Computed values

Formula & System & Theory & Remark & Result \\
\hline
amorphous SiO2 slab carrying 4.1 F atoms per nm² of surface & etch step (*O)SiF3 + HF(g) + NH3(g) → *OH + NH3(g) + SiF4(g) (HF breaking the last Si-O back bond, with NH3 as the proton's relay; once the site has reacted with 1 HF), surface Si with pre-reaction bonds to F of 1.56, 1.57 and 1.57 Å and to O of 1.61 Å, of which the 1.61 Å one breaks, lateral cell area 1.45 nm² & r2SCAN+rVV10 & this method missed its lab check on barriers; a barrierless path may exist; a higher saddle may lie on the way; one patch of a glass that a learned potential made; one site of one small amorphous model; the saddle covers only a later part of the step; the surface is metastable, as it has a lower form & transition state energy E_TS referenced to the free reactants -1.26 eV \\
bare monoclinic HfO2(-111) & ordered monolayer of the phosphonic acid C6H6F9O3P (R-PO(OH)2 → RPO3H* + H*, R = 1H,1H,2H,2H-perfluorohexyl, H* on a surface anion), 2.29 molecules per nm², 1 per cell & rev-vdW-DF2 & this kind of calculation missed its lab check; such changes were mostly too negative; protons moved, so the layer isn't quite the equation's product & WF shift vs. uncoated substrate (flat-band vacuum-level step) -0.01 eV \\
Ir(111) surface with a 1/4 ML (2×2) oxygen overlayer in fcc hollow sites & In atom (in CH3In; bonded to C, and to 3 Ir of the surface) of reacted InMe3 (split into CH3In (on Ir) and 2 × CH3 (on Ir)), areal coverage of 0.98 per square nanometer & r2SCAN+rVV10 & other products may be lower & In–C bond length 2.13 Å; shortest adsorbate–surface In–Ir distance 2.69 Å; distance from In to the farthest surface Ir atom bonded to it 2.73 Å; vertical position with respect to the top non-H surface atom prior to adsorption 1.0 Å \\
isolated Mg atom adsorbed on the bare Ta termination of θ-TaN(0001) & - & rev-vdW-DF2 & the same calculation in r2SCAN+rVV10 missed its lab check on metal adatoms & adsorption energy relative to the free atom (negative = bound) -2.121 eV \\
Cu2O(100) with 5.6 bridging OH per nm² (a model of copper's native oxide) & reaction O-H* + Ru(PhEt)(Et-chd) → O-Ru(Et-chd)(PhEt·H)* (Ru(PhEt)(Et-chd) = (1-ethyl-1,4-cyclohexadiene)(ethylbenzene)ruthenium), 1.43 nm² cell & r2SCAN+rVV10 & this method missed its lab check on barriers; a lower path may exist & ΔE_TS (vs. separated reactants) 0.42 eV \\
(001) SrTiO3/BaTiO3 perovskite SL & 1 and 3 cation planes in turn, stress-free, space group Cm, pseudocubic axes a ≤ b, single domain at 0 K and fixed strain & DFT-LDA & the same calculation in r2SCAN+rVV10 missed its lab check; functionals disagree over twofold along one direction; the cell is polar, so this may be a frozen ferroelectric's response; omits the quantum motion that keeps real SrTiO3 non-polar & orientationally averaged static dielectric constant 138; static dielectric constant perpendicular to the layers 139; a-axis static dielectric constant 138; zero-frequency dielectric constant for E ∥ b 138; c-axis static dielectric constant 139 \\
GdScO3 crystallizing in the ilmenite structure type & fully relaxed & r2SCAN+rVV10 & not checked against measurements; the ilmenite-type cell's phonons weren't tested & ΔE vs. perovskite 404.4 meV per formula unit \\
SiI4 adsorbed on bare W(110) & coverage 0.88 per nm², reacted: split into Si (on W) and 4 × I (on W), 4 I-Si bonds opened & r2SCAN+rVV10 & - & q_Bader(adsorbate), summed over its original atoms -1.94 e; ΔΦ -0.84 eV \\
adsorbed CH3C(O)CHC(CH2)O on Ru(0001) & - & rev-vdW-DF2 & this method missed its lab check & ΔE_f (vs. CH4(g), H2O(g), H2(g)) 3.63 eV \\
Pca2₁ HfO2 with 3.12% Mg on cation sites, compensated by vacancies on 1.56% of O sites & film orientation (001), biaxial strain -1%, one Hf31MgO63 SQS, switching path: uniform, polar ↔ spacer layer swap & DFT-LDA & not checked against measurements & energy barrier to polarisation reversal, ΔE_b 73.6 meV per formula unit; relative energy of the reversed state (initial state = 0, dopants not redistributed) 23.6 meV per formula unit; switched charge density along c divided by two (P_s) 56.2 μC cm⁻² \\
substitutional Ti impurity at a lattice site 3.6 Å beneath the (100) surface of Cu & - & BEEF-vdW on rescaled rev-vdW-DF2 geometries & the same calculation in rev-vdW-DF2 missed its lab check on pure metals & formation energy of substitutional Ti on the Cu site (referenced to the elemental solids) 0.23 eV; energy of the impurity at this site relative to the same kind of site 5.4 Å deep (negative means more stable here) 0.07 eV \\
a-InGaZnO4 functionalized with OH at 6.9 groups/nm² & C atom (bonded to 2 O, and to O of the surface) of intact adsorbed CO2, areal coverage of 0.86 per square nanometer & PBEsol ΔSCF on r2SCAN+rVV10 geometries & not checked against measurements; one small patch, and a learned potential made the glass; the surface is metastable, as it has a lower form; at best metastable, as a reacted form is lower; a bond of the surface opens & ΔBE(C 1s) vs. gas-phase CO2 (reference C bonded to 2 O) -3.38 eV \\